| compound | space group | system | functional | remark | E_form [eV] |
|---|---|---|---|---|---|
| triclinic In₄GaBAs₆ | P1 | neutral Ga_In (site 4 of 4), vs. pure elements, 36 atoms/cell | HSE06 | doubtful: it includes the strain energy of another functional's geometry | -0.3 |